{"formula": "Ta2Co2Au", "sg": "P4/mbm", "xc": "r²SCAN", "states at the Fermi level per eV per atom of its element (Ta 5d)": 0.72, "states at the Fermi level per eV per atom of its element (Co 3d)": 0.44, "states at the Fermi level per eV per atom of its element (Au 5d)": 0.20}
{"formula": "ScTaRh6", "sg": "Fm-3m", "xc": "r²SCAN", "states at the Fermi level per eV per atom of its element (Sc 3d)": 0.16, "states at the Fermi level per eV per atom of its element (Ta 5d)": 0.31, "states at the Fermi level per eV per atom of its element (Rh 4d)": 0.59}